Simulation summary

formula & symmetry & system & theory & calculated bandgap energy [eV] \\
\hline
Ba2MgIn3 & Cm, monoclinic & at 0.5 GPa & HSE12s+SOC & 0.00 \\